Computed values

PBE predicts that NbSi2O6 (space group C222, orthorhombic) has a lowest Γ-point phonon frequency excluding acoustic modes (imaginary reported as negative) of 39.16 1/cm.